DFT results

conversion of surface-bound cyclo[C(CH₂CH₃)(O)CHCHCHCH] to cyclo[C(CH₂CH₃)(O)CCHCHCH] by O adatoms, with OH* as co-product, on Ru(101̄5) by optB88-vdW//rev-vdW-DF2 (remark: not checked against measurements) => ΔE_r (each adsorbed species calculated separately) 0.34 eV
pristine Mo(110), reaction Hf(NMe2)4 → Hf(NMe2)3* + NMe2* (Hf(NMe2)4 = tetrakis(dimethylamido)hafnium) at a full inhibitor layer of ethanol (bound by EtOH → C2H5O* + ½ H2; 5.9 per nm²), lateral cell area: 1.54 nm² by r2SCAN+rVV10 (remark: not checked against measurements; a product has no bond to the surface, and might desorb) => E(adsorbed products) − E(separated reactants) 1.51 eV
α-cristobalite SiO₂(101) slab terminated by 4.9 single Si–OH groups per nm² of surface, etch step (*O)3ZrF + HCl(g) → (*O)2ZrClF···*OH (HCl adding across the Zr-O back bond; Zr in place of the reacting Si atom), periodic slab with a lateral area of 1.63 nm² by rev-vdW-DF2//r2SCAN+rVV10 (remark: not checked against measurements) => ΔE (separated reactants → product) -0.58 eV, E(product) − E(separated reactants) at the best site found -0.89 eV